Formula	Symmetry	Case	Theory	Remark	Ordinary weak-field Hall coefficient at 295 K (negative if electron-like) [×10⁻¹⁰ m³/C]
CaCu4In	F-43m	r2SCAN structure	HSE06 + Boltzmann transport with a constant mean free path	the same calculation in r2SCAN missed its lab check; the mean Hall coefficient's sign depends on the scattering that is assumed	-1.10